Calculated properties

## Mg₂SnZn₂Te₅ (Imm2), lattice parameters set to Cd₂SnZn₂Te₅ values
DFT-r2SCAN results
wavenumber of the lowest-lying optical phonon at the Brillouin zone centre (negative if imaginary): 26.16 cm^-1
average high-frequency dielectric constant: 7.264
directionally averaged long-wavelength refractive index: 2.695

## Rh₄As₄SO₃ (Cm)
DFT-HSE06 results
formation energy per atom: -0.9 eV/atom

## V7W (I4/mmm)
DFT-PBEsol results
incompressibility: 211 GPa

## SbBP₂ (P3m1)
SCAN results
volume: 19 A^3/atom

## HgSc₂Se₄ (P4̄2m)
revTPSS results
directionally averaged hole effective mass (harmonic mean): 1.352 mₑ

## In₇As₂Sb₅ (R3m)
DFT-PBEsol results
formation energy per atom: -0.1 eV/atom

## Cs₄BeAs₂ (R3̄m), lattice parameters set to Cs₄BeP₂ values
MACE-MPA-0 (machine-learned potential) results
wavenumber of the lowest-lying optical phonon at the Brillouin zone centre (negative if imaginary): 27.94 cm^-1

## Cs₂HfCl₄Br₂ (C2/m), +3% isotropic strain within the (100) plane
DFT-HSE06 results
calculated energy gap: 5.0 eV